Computed values

Ag3ClBr2 [No. 164] / RPBE / E_form -0.4 eV/atom